First-principles data

With PBEsol + Landauer transport, we obtain for Co at the Σ13 (320)[001] symmetric tilt grain boundary in fcc Cu (substituting for Cu, 1.45 solute atoms per nm²) (remark: the same calculation in r2SCAN missed its lab check on pure metals' clean boundaries; the solute hardly binds there; the solute's site lies off the boundary plane; the functionals differ widely on the added resistance; what a magnetic solute adds depends strongly on the functional; may not be converged) a RA_↑ of 0.254 fΩ m² and a specific resistance for spin-down electrons of 0.720 fΩ m².